Calculated properties

CdBe2HgSe4 (space group I-42m) / PET-OMat-S (machine-learned potential) / bulk modulus K 56 GPa
C8H6S2 (space group P21/c) / HSE06+D3(BJ) / bulk modulus K 10 GPa
LaIr2Sn2 (space group I4/mmm) / r2SCAN / bulk modulus K 122 GPa
GaIn5N3Sb3 (space group Pmm2) / SevenNet-l3i5 (machine-learned potential) (remark: doubtful: it relaxed to a cell whose proportions differ from the given one's by over 8%) / bulk modulus K 56 GPa
HfTa3Mo4 (space group P4/mmm) / PET-OMat-S (machine-learned potential) / bulk modulus K 203 GPa
MoNi4 (space group R-3m) / r2SCAN / bulk modulus K 214 GPa
Ba4SbTe2I (space group I4/mmm) / r2SCAN / bulk modulus K 27 GPa
Ti6Ga2S (space group Fm-3m) / HSE06 / bulk modulus K 127 GPa
Ti3Pt12Cu (space group P4/mmm), lattice parameters set to Mn3Pt12Cu values / SevenNet-0 (machine-learned potential) / bulk modulus K 235 GPa
CsAlS2 (space group C2/c) / PBEsol / bulk modulus K 17 GPa
Sr2AgAuBi2 (space group P-4m2) / PBEsol / bulk modulus K 48 GPa
SrCd2Pt (space group Cmcm) / PET-OMat-S (machine-learned potential) / bulk modulus K 48 GPa